amorphous InGaZnO4 of low density (5.24 g/cm³), O atom (bonded to 1 In, 1 Ga and 1 Zn; 2.42 Å from the defect) at an O vacancy (charge +2; the missing O was bonded to 1 In, 1 Ga and 1 Zn; nearest metals In at 2.3 Å, Zn at 2.4 Å, Ga at 2.8 Å, In at 3.1 Å and Ga at 3.4 Å) | r²SCAN (remark: such values missed their lab check; a learned potential made the glass) | oxygen-17 quadrupolar coupling C_Q 5.20 MHz | EFG asymmetry parameter η 0.43
adsorbate-free α-Al2O3(0001), ordered monolayer of the alcohol C12H26O (R-OH → RO* + H*, R = dodecyl, H* on a surface anion), surface density 2.56 molecules per nm², 1 in each cell | rev-vdW-DF2 | number of tail bonds in the gauche conformation 0 per cell | ⟨N_bonds⟩ (molecule–surface) 1 per molecule | adsorbate–substrate bond distance r(O–Al) 1.73 Å
CH2CH(C)C(CCH)CHC* → CH2CHC(CCH)CHC* + C* on Ru(10-15) | optB88-vdW//rev-vdW-DF2 (remark: not checked against measurements) | energy change of the surface reaction, each species adsorbed on its own -0.98 eV
zinc-blende InP (space group F-43m), Au on In's site, neutral, 2 unpaired electrons | HSE06 (partly with r2SCAN force constants) + T-matrix (remark: not checked against measurements; leaves out scattering by the defect's spin or reorientation; from a small supercell, whose images affect the defect strongly) | resonance frequency for phonon scattering 0.74 THz
amorphous phase of In-Ga-Zn-O with 2:1:1 cation stoichiometry, Zn atom (bonded to 4 O; 3.56 Å from the defect) at an O vacancy (charge +2; the missing O was bonded to 2 In, 1 Ga and 1 Zn; nearest metals Zn at 2.2 Å, Ga at 2.4 Å, In at 2.4 Å, In at 2.6 Å and Zn at 3.5 Å) | LAK on r2SCAN geometries (remark: such values missed their lab check; a learned potential made the glass) | ⁶⁷Zn quadrupole coupling C_Q (eQV_zz/h) -19.6 MHz
H2O + clean bixbyite Y2O3(111) system, adsorbed without dissociation, 0.52/nm² | ωB97M-V//r2SCAN+rVV10 (remark: at best metastable, as a reacted form is lower in r2SCAN+rVV10) | energy of adsorption, negative when adsorption is favorable -0.99 eV
polar orthorhombic (Pca21) HfO2 with In on 12.5% of the cation sites and Nb on 12.5% of the cation sites, stress-free, one quasi-random Hf24In4Nb4O64 cell, single domain, axis 1 the long one and 3 along the polarization as counted from fluorite | DFT-LDA (remark: not checked against measurements) | elastic modulus C44 89 GPa | elastic modulus C55 90 GPa | elastic modulus C66 130 GPa
monoclinic HfO2 (space group P21/c, no. 14), Sc-C pair (Sc_Hf–C_O), charge +3, at a 3-fold site of O, C1 symmetry, local vibrational mode: the highest of 3, mainly a stretch of O-C | PBEsol at r2SCAN's lattice (remark: its lab check passed, but had no case like this) | mode frequency (harmonic) 1215 cm-1
zb-AlN:Mg,Si with Mg on 25% and Si on 25% of cation sites, zero stress, one Al24Mg12Si12N48 special quasirandom structure (SQS) | HSE06 on r2SCAN+rVV10 geometries (remark: not checked against measurements) | ΔEv relative to wurtzite (anion alignment) 0.04 eV | CBO with respect to the wurtzite phase (anion-aligned, positive if higher than in wurtzite) -0.81 eV
quartz (SiO2) (space group P3221, no. 154), H-N pair (H_i–N_O), charge -1, spin 1/2, about C1 symmetry, nucleus: Si with 4 O at 1.66 to 1.70 Å, 2.29 Å from the atom with the most spin | PBEsol on HSE06 geometries (remark: this charge is never the stable one; the isotropic part lacks core polarization) | ²⁹Si isotropic hf coupling (Axx + Ayy + Azz)/3 -534 MHz | anisotropic part b of the silicon-29 hyperfine interaction (where A∥ = a + 2b) -24.9 MHz
2H-WS2, Ti replacing W (Ti_W), optimal growth conditions for doping, Ti at -3.15 eV and W at -1.33 eV on a chemical-potential scale where the pure elements are 0 | r2SCAN+rVV10 with HSE06 band edges (remark: not checked against measurements) | ΔEf(q = 0) with the Fermi energy at the VBM 0.94 eV | ΔEf(q = -1) with the Fermi energy at the VBM 1.29 eV | ΔEf(q = -2) with the Fermi energy at the VBM 2.14 eV | formation energy (EF = Eg/2) 0.50 eV
reactant complex (RC) for HfI4 + SiF(OSiH3)3 → HfFI3 + SiI(OSiH3)3 in the gas phase, singlet; second reactant: a molecular model of a fluoride; surface modeled: silica | ωB97X-D3(BJ) | scissile Hf–I bond distance 2.73 Å | Hf-I MBO (bond broken on reaction) 1.09 | scissile Si–F bond distance 1.62 Å | Si-F MBO (bond broken on reaction) 1.00 | Hf–F separation for the bond created by the reaction 2.48 Å | Mayer bond index of the Hf-F bond that the reaction creates 0.16